At the PET-OMat-S (machine-learned potential) level, AgIn5 in #65 ((100) in-plane biaxial strain of +1.6%, no out-of-plane cell relaxation) (remark: doubtful: it relaxed to a cell whose proportions differ from the given one's by over 8%) shows a ΔE vs. the undeformed cell of 3.191 meV atom⁻¹ and an average of the two in-plane principal stresses (tension taken as positive) of 1.198 GPa.